| compound | space group | system | method | remark | heat of formation [eV/atom] |
|---|---|---|---|---|---|
| Ga₃NSb₂ | Immm, no. 71 | - | LDA | doubtful: it includes the strain energy of another functional's geometry | -0.02 |
| Co₃Au₂Ag₃Sn₄ | P2/m, no. 10 | - | r2SCAN+rVV10 | doubtful: it includes the strain energy of another functional's geometry | 0.14 |
| Ga₃SbN₄ | P3m1, no. 156 | - | r2SCAN+SOC | - | -0.16 |
| GeSi₂N₄ | Cc, no. 9 | - | PBE | - | -0.60 |
| In3GaAs2P2 | R3m | - | LDA | - | -0.21 |
| dolomite-type BaB₂TiO₆ | R3̄, no. 148 | - | MACE-MPA-0 (machine-learned potential) | - | -2.97 |
| Si₂Ge₅C | P3m1, no. 156 | - | PBE | doubtful: it includes the strain energy of another functional's geometry | 0.31 |
| Co₂PtAl₂ | I4/mmm, no. 139 | - | SevenNet-l3i5 (machine-learned potential) | - | -0.64 |
| NiAgIn | P6₃/mmc, no. 194 | - | WC | doubtful: it includes the strain energy of another functional's geometry | 0.14 |
| MgSn₂ZnO₄ | P4mm, no. 99 | - | r2SCAN+rVV10 | - | -1.66 |
| BaSc₂HfO₆ | R32, no. 155 | - | MACE-MPA-0 (machine-learned potential) | - | -3.31 |
| Ti₅Fe₃NiSb₄ | R3m, no. 160 | - | PBE | - | -0.42 |
| OsPSb | Pmn2₁, no. 31 | - | PBE | - | -0.22 |
| In₂GaAlN₄ | Pm, no. 6 | - | PBEsol | - | -0.46 |
| SrAl₂SnO₆ | R32, no. 155 | - | r²SCAN | - | -2.72 |
| NbMoSe₄ | - | freestanding sheet | optB88-vdW | doubtful: it includes the strain energy of another functional's geometry | -0.66 |